In₂Bi₂STe₅ (R3m); HSE06 (remark: doubtful: it includes the strain energy of another functional's geometry); ΔH_f: -0.29 eV per atom
LaY2Sn (P4mm); PBEsol; ρ: 6.171 g/cm³; average nearest-neighbor distance ⟨d_NN⟩: 3.143 Å; cell parameter a: 4.194 Å; unit-cell edge length c: 6.660 Å; avg. NN distance at the Sn site (12 neighbors): 3.475 Å
Sc3Al3PNO6 (Cm); evGW0@r²SCAN; theoretical E_gap: 3.74 eV
Cu₂Nb (P6/mmm), in the unit cell of NbAu₂; r2SCAN (remark: doubtful); phonon-limited basal-plane resistivity at 300 K: 101.0 μΩ·cm; ρ_c (phonon-limited, 300 K): 23.67 μΩ·cm; EPC constant λ: 0.383; 300 K electron mean free path: 4.634 nm
Ag₄Mg₂La (I4/mmm), in the unit cell of SrMg₂Ag₄; vdW-DF2 (remark: doubtful); density of states within about 0.2 eV of the Fermi energy: 0.613 states/eV per atom
Ni₂LaPO (Cmcm); r2SCAN; ΔH_f: -1.59 eV per atom
AgYNa₂I₂Br₄ (P1); HSE06; aggregate shear-wave velocity V_S: 1.232 km/s; Θ_D (elastic): 126.3 K
Ge₃Se₄O₂ (P1); LDA; m_e*: 0.33 m₀